Within r2SCAN+U, K4UNb3O12 (space group Im-3m) is found to have a net moment of 0.00 μB per atom.